| crystal | symmetry | case | functional | remark | result |
|---|---|---|---|---|---|
| Si₃₀C₁₀O₅₅H₃₀ model of organosilicate glass (SiCOH) with a methyl-to-silicon ratio of 1:3 | - | reaction Si-CH3 + HCl → Si-Cl + CH4 of one molecule with one Si-CH3 bond, at one 1.84 Å bond picked for a low product, with the attacked Si bonded to 3 O and 1 C, and the leaving C to 3 H and 1 Si at angles of 111°, 111° and 111° to the bond, at the transition state | r2SCAN+rVV10 | the glass is a bond-switching model | ν_imag (rest of the glass frozen) 358 cm^-1; leaving-group distance d(Si–C_lg) at the attacked Si 2.21 Å; distance between the attacked Si and the Cl of the molecule 2.82 Å; internuclear distance r from the transferred H to the Cl of the attacking molecule 1.82 Å; distance of the transferred hydrogen atom from the leaving carbon atom 1.23 Å |
| cubic AlOs | Pm-3m | (111) surface orientation, in-plane transport direction orthogonal to [10-1], no grain boundaries, purely diffuse surface scattering | r2SCAN + a Boltzmann size-effect model | not checked against measurements; its bulk resistivity comes from a calculation that missed its lab check | resistivity at 295 K for a film thickness of 5 nm 12.8 μΩ cm; resistivity at 295 K for a film thickness of 10 nm 9.71 μΩ cm; resistivity at 295 K for a film thickness of 20 nm 8.01 μΩ cm |
| gaseous FeBr⁺ | - | quintet, cation of: iron monobromide | ωB97X-D3(BJ) | - | Fe–Br interatomic distance 2.186 Å |
| an extra Al atom in amorphous LaAlO3 | - | charge +1, Fermi level at mid-gap, mean over cells' lowest sites | r²SCAN | not checked against measurements; a learned potential made the glass | incorporation energy with respect to bulk Al -0.39 eV; solution energy relative to a free aluminum atom -3.98 eV |